First-principles data

At the r²SCAN level, VFe3N [P4/mmm] shows a net magnetic moment of 1.45 μB per atom.
According to r²SCAN, AgMnVO4 [Pc] has a net magnetic moment of 0.00 μB per atom.
At the r²SCAN level, CsSb3F10 [Cm] shows a net magnetic moment of 0.00 μB per atom.
At the r²SCAN level, NaMnZnAs2 [I-4m2] shows a net magnetic moment of 0.80 μB per atom.